Computed values

compound  space group  system  theory  remark  result
ZrTa3Ir4Si4  Pm  neutral Ta vacancy (next to 6 Ir, 5 Si, 2 Ta and 2 Zr), 24-atom cell, from the pure elements  vdW-DF3-opt1  doubtful: it includes the strain energy of another functional's geometry  defect formation energy 2.93 eV
NdAgSn  P6₃mc  -  HSE06  -  electronic density of states near the Fermi level (within about 0.2 eV) 1.512 states/eV per atom; spin polarization P close to the Fermi level 73.61 %; maximum atom-resolved spin moment 3.439 μ_B
(001) potassium hexabromoiridate surface  C2/m  17.8 Å film  r2SCAN  -  mean nearest-neighbour distance 2.683 Å; z_max − z_min of the slab's atomic positions 15.45 Å; separation of the closest pair of atoms 2.460 Å
Pd3CuGa2  P4/mmm  (110) surface, 6.6 Å film  PBEsol  doubtful  electronic density of states near the Fermi level (within about 0.2 eV) 0.262 states/eV per atom
IrRh₂NiAl₄  R-3m  -  HISS  -  calculated bandgap 0.00 eV
GeCr₂VSe₆  R3  -  PBEsol  -  magnetic moment per atom 0.73 μB/atom
Ga₄Al₂P₃As₃  P-4m2  In dopant on a Ga site (site 1 of 2), 1 in 16  PBEsol  -  substitution energy E_sub 0.45 eV
(11-20) Co₂NiCu surface  P3m1  7.4 Å film  SevenNet-0 (machine-learned potential)  -  surface energy per unit area 2.01 J m-2
AcScO₃  Imma  Sr dopant on an Ac site, 1 in 8  LDA  doubtful: it includes the strain energy of another functional's geometry  substitution energy E_sub 3.53 eV
VRh  P4/mmm  (110) surface, 21.0 Å film  vdW-DF  doubtful: it includes the strain energy of another functional's geometry  surface energy per unit area 2.41 J m-2
MnCoPtGa  F-43m  -  PBEsol  -  a 5.924 Å; mass density 12.10 g cm⁻³; mean nearest-neighbour distance 2.565 Å; separation of the closest pair of atoms 2.565 Å
Pt5Pd  P4/mmm  Fe substituting for Pd, 1 in 4  HSE06  doubtful: the cells may be in different spin or electronic states, so their differences needn't come from the stated change  electronic density of states near the Fermi level (within about 0.4 eV) 0.596 states/eV per atom
orthorhombic perovskite YGaO₃  -  Cd dopant on a Ga site, 1 in 8  r2SCAN  -  total spin magnetic moment of the cell 1 μ_B; maximum atom-resolved spin moment 0.199 μ_B
Y5Pd4Ga  P4/mmm  (110) surface, 7.4 Å film  PBEsol  -  calculated bandgap 0.00 eV
Ba2CdSb2  Cmc21  (100) surface, 7.3 Å film  LDA  -  calculated bandgap 0.28 eV
CaIrPtSi₂  P4/nmm  -  r2SCAN  -  a 4.116 Å; c-axis length 10.03 Å; mass density 9.449 g cm⁻³; mean nearest-neighbour distance 2.567 Å; separation of the closest pair of atoms 2.407 Å
Ti₆NiAg₃Al₂  I4mm  -  MACE-MPA-0 (machine-learned potential)  -  v_t (polycrystal) 2.713 km s⁻¹; Θ_D (elastic) 358.3 K
HfTaSe₂Te₂  P2/m  atomically thin sheet, 2 layers  rVV10  -  energy of cleavage 0.47 J m-2
La₁₀Sn₄O₃  I4/mmm  -  BEEF-vdW  -  electronic density of states near the Fermi level (within about 0.4 eV) 0.978 states/eV per atom
IrRhCoNi  R3m  -  MACE-MPA-0 (machine-learned potential)  -  volume 12.9 Å3/atom
BaTeI  Immm  (010) surface, 9.7 Å film  HSE06  -  calculated bandgap 2.00 eV
Sc2Co3Ga  R-3m  Zr substituting for Sc, 1 in 8  PBEsol+SOC  -  electronic density of states near the Fermi level (within about 0.4 eV) 1.213 states/eV per atom
(001) HfMn₄P₂ surface  P4₂/mnm  9.0 Å film  PBEsol  -  work function Φ 4.51 eV
hafnium(IV) sulfide  -  Se dopant on a S site in a sheet, 1 in 24  SCAN  -  EA 5.09 eV
YAgS₂  C2/m  -  LDA  -  directionally averaged hole effective mass (harmonic mean) 0.410 m_e
Zr3SiO  Cmcm  (100) surface, 7.0 Å film  r²SCAN+SOC  -  electronic density of states near the Fermi level (within about 0.2 eV) 0.656 states/eV per atom
W₂GaSi₃  P4mm  neutral Si vacancy defect (next to 4 Ga, 1 Si and 5 W), 24-atom cell  r2SCAN  -  electronic density of states near the Fermi level (within about 0.4 eV) 0.439 states/eV per atom
(100) BaRh₂Zn₂ surface  I4/mmm  9.0 Å film  PBEsol  -  surface energy per unit area 1.12 J m-2
(11-20) Ge₃Si₆C surface  R3m  7.5 Å film  HSE06  -  valence band maximum below the vacuum level 5.19 eV
CsCaI3  R-3c  (10-10) surface, 10.0 Å film  HSE06  -  valence band maximum below the vacuum level 6.76 eV
Sc₃SiSe₂  C2/c  -  PBEsol  -  lowest zone-centre optic mode frequency (negative when imaginary) 105.8 cm⁻¹
AlB2-type zirconium boride  -  Zn dopant on a Zr site, 1 in 8  PBEsol  -  electronic density of states near the Fermi level (within about 0.4 eV) 0.134 states/eV per atom